Calculated properties

HSE run on zinc blende SiC, Pt_C finished: maximum stable charge state = 2 e, lowest stable charge state = 0.00 e
r2SCAN with HSE06 band edges run on anatase (TiO2), Mg_i (remark: a lower state may be missing; a further charge may be stable) finished: maximum stable charge state = 2 e, lowest stable charge state = 0.00 e
HSE run on cubic Sc2O3 [Ia-3], Mo on Sc's site, on the 8a site with 6 O neighbours at a mean 2.12 Å finished: maximum stable charge state = 3 e, lowest stable charge state = -1 e
HSE run on germanium (Ge), Er substitutional (remark: a charge may not be stable; this method missed its lab check) finished: maximum stable charge state = 1 e
r2SCAN with HSE06 band edges run on B3 AlAs, Ni_i (remark: a lower state may be missing) finished: maximum stable charge state = 1 e, lowest stable charge state = 0.00 e
DD-RSH-CAM run on zinc blende Ge0.5Si0.5 [F-43m, cubic], Cu_Ge (remark: a further charge may be stable; this method missed its lab check) finished: maximum stable charge state = 0.00 e, lowest stable charge state = -2 e
r2SCAN with HSE06 band edges run on ScAl7N8 [Cm], P on Al's site, an ordered alloy, on the 2a site with 4 N neighbours at a mean 1.91 Å (remark: a further charge may be stable) finished: maximum stable charge state = 2 e
dielectric-dependent range-separated hybrid r2SCAN run on Au on Se's site in free-standing monolayer 1T-PtSe2 finished: highest stable charge state = 1 e, most negative stable charge state = -1 e